Computed values

B4Co2Ta3 (#12) by GGA-PBE => net magnetic moment 0.00 μB/atom
LiTbMg5 (I-4m2) by r²SCAN (remark: 4f moments left out) => net magnetic moment 0.00 μB/atom
europium monoxide (#194) by r2SCAN+rVV10 => net magnetic moment 3.50 μB/atom; vs experiment: EuO (cubic, Fm-3m): saturation moment per atom = 3.5 μB
KAgF3 (Fd-3m) by r²SCAN (remark: the magnetic order is undecided) => net magnetic moment 0.20 μB/atom
Li9Mg3Ge4 (Pmm2) by GGA-PBE => net magnetic moment 0.00 μB/atom
Co2O6Rb (#227) by r²SCAN => net magnetic moment 0.56 μB/atom
YCuTe2 (P3m1) by r2SCANh => net magnetic moment 0.00 μB/atom
BRuTa (#51) by r²SCAN => net magnetic moment 0.00 μB/atom
beryllium silicate (#82) by r²SCAN => net magnetic moment 0.00 μB/atom
LiO6OsU (#163) by r²SCAN => net magnetic moment 0.00 μB/atom
CuV2O6 (Pm) by r2SCAN+U => net magnetic moment 0.00 μB/atom
nitryl chloride (#19) by r2SCAN+D4 => net magnetic moment 0.00 μB/atom